Al(CH3)3I adsorbed on Al-terminated Al3Ta(110)
functional: rev-vdW-DF2
shortest I–Al bond length between adsorbate and surface: 2.74 Å
largest Al-C bond length inside the adsorbate: 2.03 Å
length of the Al–I bond in the adsorbed state: 2.87 Å